Simulation summary

PBE+D3(BJ) run on tetragonal RbCs2I3 in I4/mmm finished: calculated VBM–CBM gap = 3.93 eV